Calculated properties

- gas-phase reaction Ga(SiH3)Cl2 → GaCl2 + SiH3: PBE0-D3(BJ) initial-state Ga-Si bond length for the ligand that is lost 2.382 Å, summed Wiberg-Mayer bond order to the departing ligand 0.93, relaxed force constant (1/compliance constant) of the scissile bond 146 N/m, net Bader charge on the leaving group in the reactant 0.12 e, electronic bond dissociation energy without fragment relaxation 288 kJ mol⁻¹